Task: estimate the r2SCAN+D3(BJ)+SOC result for C28H10F8S4 (space group P21/c) (remark: doubtful).
Answer: hole conductivity effective mass (directional harmonic mean) 1.946 mₑ

Q: What does LDA give for Ba4Ca2SnGeTe8 (space group C2/m) (+3% shear strain between [001] and [010]) (remark: doubtful)?
A: The hole conductivity effective mass (directional harmonic mean) is 0.830 mₑ.

Q: What does LDA give for C₆H₄BrNO (space group P2₁/c, No. 14) (P = 6 GPa) (remark: doubtful)?
A: The hole conductivity effective mass (directional harmonic mean) is 8.986 mₑ.

Task: estimate the LDA result for Cs3SF (space group Pm-3m) (remark: doubtful).
Answer: hole conductivity effective mass (directional harmonic mean) 0.672 mₑ

Task: estimate the LDA result for K₃SiH₇ (space group P4/mbm, No. 127).
Answer: hole conductivity effective mass (directional harmonic mean) 1.835 mₑ

Task: estimate the r2SCAN result for CS₁₄ (space group R3̄m, No. 166) ((0001)-plane biaxial strain: +1.5%).
Answer: hole conductivity effective mass (directional harmonic mean) 2.973 mₑ

Task: estimate the r2SCAN+D3(BJ) result for C₆Br₄S₄ (space group P2₁/c, No. 14).
Answer: hole conductivity effective mass (directional harmonic mean) 1.265 mₑ

Q: What does r2SCAN give for Y3ScGa4O12 (space group Pm)?
A: The hole conductivity effective mass (directional harmonic mean) is 1.266 mₑ, the VRH shear modulus G is 92.31 GPa, the VRH Young's modulus is 240.3 GPa, the Poisson's ratio νH in the Hill approximation is 0.302 and the isotropic aggregate VP is 7.333 km/s.

Q: What does HSE06 give for Cs2InBr5 (space group P4/mmm) (on the lattice of Cs2InCl5) (remark: doubtful)?
A: The hole conductivity effective mass (directional harmonic mean) is 1.035 mₑ.

Q: What does r2SCAN give for V₂Ag₃LiK₂O₈ (space group P4̄, No. 81) ((001)-plane biaxial strain: +2%)?
A: The hole conductivity effective mass (directional harmonic mean) is 1.604 mₑ, the elastic strain energy is 2.326 meV atom⁻¹ and the average of the two in-plane principal stresses (tension taken as positive) is 1.451 GPa.

Task: estimate the MS2 result for HfLu₂SrO₆ (space group R3̄, No. 148).
Answer: hole conductivity effective mass (directional harmonic mean) 3.244 mₑ

Task: estimate the TASK result for C₇H₉NO₂S (space group P1, No. 1) (remark: doubtful).
Answer: hole conductivity effective mass (directional harmonic mean) 4.872 mₑ

Q: What does r2SCAN give for Cd₃MnMg₄S₄Te₄ (space group Cm, No. 8) (uniaxial [010] strain of +1.5%)?
A: The hole conductivity effective mass (directional harmonic mean) is 0.491 mₑ, the maximum spin magnetic moment on a single atom is 4.419 Bohr magnetons, the elastic strain energy is 0.847 meV atom⁻¹ and the stress along the uniaxial loading direction (positive for tension) is 0.639 GPa.

Q: What does r2SCAN+rVV10 give for C4H9PO4S (space group Pc) (+3% uniaxial strain along [001], other dimensions held)?
A: The hole conductivity effective mass (directional harmonic mean) is 1.883 mₑ.

Q: What does optPBE-vdW give for ordered Mg₀.₆Hg₀.₄Se₀.₄Te₀.₆ (space group Imm2, No. 44)?
A: The hole conductivity effective mass (directional harmonic mean) is 0.267 mₑ.

Q: What does HSE06 give for rhombohedral NbKO₃ (strained +2.25% in shear between [112̄0] and [11̄00]) (remark: doubtful)?
A: The hole conductivity effective mass (directional harmonic mean) is 1.473 mₑ.

Task: estimate the PBEsol+D3 result for La₂MgBaO₅ (space group Immm, No. 71).
Answer: hole conductivity effective mass (directional harmonic mean) 1.937 mₑ

Q: What does PBEsol give for GaLuB₂O₆ (space group R3̄, No. 148)?
A: The hole conductivity effective mass (directional harmonic mean) is 1.780 mₑ.

Q: What does PBEsol give for CsGeTaS₅ (space group P1̄, No. 2) ((001)-plane biaxial strain: +3.6%) (remark: doubtful)?
A: The hole conductivity effective mass (directional harmonic mean) is 1.947 mₑ.

Q: What does LDA give for gamma-TeO₂ (strained +4.5% in shear between [010] and [100])?
A: The hole conductivity effective mass (directional harmonic mean) is 3.624 mₑ.

Task: estimate the LDA result for Na₂H₄InO₄Br (space group P4/nmm, No. 129) (remark: doubtful).
Answer: hole conductivity effective mass (directional harmonic mean) 4.266 mₑ

Q: What does PBEsol+U give for Zn₂PbO₃ (space group Immm, No. 71) (P = 2.5 GPa)?
A: The hole conductivity effective mass (directional harmonic mean) is 0.602 mₑ.

Task: estimate the r2SCAN result for ZrAg₂MgSe₄ (space group I4̄, No. 82).
Answer: hole conductivity effective mass (directional harmonic mean) 1.150 mₑ, VRH shear modulus G 9.77 GPa, VRH Young's modulus 27.48 GPa, C11 58.06 GPa and C12 43.52 GPa

Task: estimate the rVV10 result for Cl (space group Pbca, No. 61) (P = 6 GPa) (remark: doubtful: it relaxed to a cell whose proportions differ from the given one's by over 8%).
Answer: hole conductivity effective mass (directional harmonic mean) 1.413 mₑ